hybrid DFT (HSE06) gives the Sn_Ga-Fe_Ga associate in gallium(III) nitride (GaN) (charge 0, spin 2, about Cs symmetry, nucleus: Fe with 4 N at 2.00 to 2.10 Å, part of the defect and with the most spin) (remark: transition-metal guests' couplings missed their lab check; the orbital term is left out, and may be large) a smallest-magnitude eigenvalue of the iron-57 hyperfine A-tensor of -3.38 MHz, a principal value of A(⁵⁷Fe) with the middle absolute value of -14.3 MHz, a largest-magnitude principal value of the ⁵⁷Fe hyperfine tensor of -22.7 MHz and a core spin-polarisation part of the isotropic HFCC a_iso of ⁵⁷Fe of -29.5 MHz.